A neutral Co-on-Ir antisite defect (Co_{Ir}) in CoIr2Mo (Cmcm, #63) (supercell size: 32 atoms) was studied in r2SCAN, where its density of states within about 0.4 eV of the Fermi level equals 0.589 states/eV per atom, its spin polarisation near the Fermi level equals 15.61 %, its net spin moment of the cell equals 12.19 μB and its largest spin moment on one atom equals 1.540 μB.
a (10-10)-oriented Al6Sc2Y surface (P6/mmm, #191) (slab thickness = 13.4 Å) was studied in r²SCAN+SOC, where its density of states within about 0.2 eV of the Fermi level equals 0.506 states/eV per atom.
Within r2SCAN, a neutral vacancy on the S sublattice (V_{S}) in Zn4STe3 (R3m, #160) (32-atom simulation cell, with respect to the elemental phases) is found to have a formation energy of 3.4 eV.
Within PBEsol, ZnAgNiLa2 (P2_1/m, #11) is found to have a density of states within about 0.4 eV of the Fermi level of 0.793 states/eV per atom, a shear modulus (Hill average) of 14.63 GPa, a Young's modulus (Hill average) of 40.55 GPa and a Poisson's ratio (Hill average) of 0.386.
A neutral Hf vacancy (site 1 of 5) in Hf12Al3Sn (P4/mmm) (32-atom cell, from the pure elements) was studied in PBEsol, where its formation energy equals 2.2 eV.
Within HSE03, Mn5HfO6 (P-6, #174) (remark: not the ground state) is found to have a volume of 12 Å³ per atom.
a (100)-oriented AcOCl surface (P4/nmm, #129) (slab thickness = 8.4 Å) was studied in PBEsol, where its electron affinity equals 1.4 eV.
Neutral interstitial H (H_{i}) in In9Ag2Sr3 (C2/m, #12) (28-atom simulation cell, with respect to the elemental phases) was studied in r2SCAN, where its formation energy equals 0.4 eV.
Within PBEsol, a (010)-oriented double perovskite NbAlCa2O6 surface (slab thickness = 5.4 Å) is found to have a calculated band gap of 3.3 eV.
The (001) surface of alpha-cristobalite SiO2 (P41212) (10.6 Å film) was studied in N12-SX, where its calculated band gap equals 5.7 eV. Experiment gives bulk SiO2 (amorphous, fused silica) a band gap of 8.7 eV.
Within PBEsol+U+SOC, a (100)-oriented zircon-type VHoO4 surface (slab thickness = 3.6 Å) (remark: doubtful: it includes the strain energy of another functional's geometry) is found to have a surface energy of 0.6 J/m².
Within LDA, a (100)-oriented Pd3Co surface (I4/mmm, #139) (slab thickness = 3.8 Å) (remark: doubtful: it includes the strain energy of another functional's geometry) is found to have a surface energy of 2.2 J/m².
Within r²SCAN+D3(BJ)-ATM, an Al-for-Mg substitution (Al_{Mg}) in V2MgO4 (I4_1/amd, #141) (on 1 of 4 sublattice sites) (remark: not the ground state) is found to have a substitution energy of -0.3 eV.
Within LDA, a slab cut parallel to the (110) plane of PdBaTe (roughly 11 angstroms thick, using the ordered phase's crystallographic axes, outermost barium atoms replaced by strontium) is found to have an ionization potential of 3.7 eV.
Within HISS, an Ag-for-Pt substitution (Ag_{Pt}) in In4CuPt2 (R-3m, #166) (on 1 of 8 sublattice sites) is found to have a density of states within about 0.4 eV of the Fermi level of 0.362 states/eV per atom.
Within r2SCAN, Sr2Pt3Al4Ge (P-4m2) is found to have a density of states within about 0.4 eV of the Fermi level of 0.460 states/eV per atom.
Neutral interstitial H (H_{i}) in Mo2WTaN4 (P-3m1, #164) (32-atom simulation cell, with respect to the elemental phases) was studied in PBEsol, where its formation energy equals 1.4 eV.
A neutral Ca interstitial in Ca2AlO4 (I4/mmm) (35-atom cell, from the pure elements) was studied in PBEsol, where its formation energy equals -4.1 eV.
Within HSE06, the (100) surface of AuIn8 (I4/mmm) (4.9 Å film) is found to have a work function of 4.2 eV.
Within PBEsol, Cr3Si-type V3As is found to have a density of states within about 0.4 eV of the Fermi level of 0.801 states/eV per atom.
Within LDA, Mn substituting for Cr in Zr2Cr3Si (P63/mmc) (1 in 18) is found to have a density of states within about 0.4 eV of the Fermi level of 0.883 states/eV per atom.
GaRuMnNb (F-43m, #216) was studied in PBEsol+DMFT, where its largest lasting moment of a d shell in the paramagnet equals 1.210 μB, its largest instantaneous moment of a d shell equals 2.244 μB and its mass enhancement of the quasiparticles equals 1.942.
Within MACE-MPA-0 (machine-learned potential), In2Au2La (I4/mmm, #139) is found to have a shear modulus (Hill average) of 16.79 GPa, a Young's modulus (Hill average) of 46.84 GPa, an elastic constant C11 of 84.66 GPa, an elastic constant C12 of 70.96 GPa, an elastic constant C13 of 64.19 GPa and an elastic constant C33 of 104.7 GPa.
Within r2SCAN, a neutral vacancy on the Au sublattice (V_{Au}) in SnIn6Au2 (P-3m1, #164) (36-atom simulation cell, with respect to the elemental phases) is found to have a formation energy of 1.3 eV.
The (11-20) surface of CaGeO3 (R-3) (7.7 Å film) was studied in r2SCAN, where its surface energy equals 0.9 J/m².
Within PET-MAD-S 1.6 (machine-learned potential), a Si-for-Ge substitution (Si_{Ge}) (next to 1 Ni, 3 Ru and 5 Ti) in NiRuTi2Ge2 (Pmn2_1, #31) (on 1 of 8 sublattice sites) is found to have a substitution energy of -0.8 eV.
A slab cut parallel to the (100) plane of Cu3TlSe2 (thickness ≈ 14 Å) was studied in PBEsol, where its ionization potential equals 3.9 eV.
Within r²SCAN+rVV10, a neutral vacancy on the O sublattice (V_{O}) (site 7 of 9) in NbTiO4 (Cm, #8) (supercell size: 36 atoms) (remark: doubtful: the average over energy may be far from the value at the Fermi level itself, and can even change the other way) is found to have a density of states within about 0.4 eV of the Fermi level of 0.451 states/eV per atom.
A Cr-for-W substitution (Cr_{W}) in 2H-WSe2 (on 1 of 8 sublattice sites) was studied in HSE06 (remark: doubtful: it includes the strain energy of another functional's geometry), where its substitution energy equals 1.7 eV.
a (010)-oriented Ga6PAs5 surface (Cm, #8) (slab thickness = 17.9 Å) was studied in PET-OMat-S+D3(BJ) (machine-learned potential), where its surface energy equals 0.8 J/m².
AlRaSiH (P3m1, #156) was studied in HSE06+BSE, where its median energy of the optical transitions equals 2.918 eV.
BaSn3O4 (P-62c) was studied in r²SCAN+D3(BJ), where its static dielectric constant equals 13.